First-principles data

| formula | symmetry | theory | remark | ε(0) |
|---|---|---|---|---|
| Al5InSb6 | P31m, No. 157 | DFT-LDA | doubtful | 14 |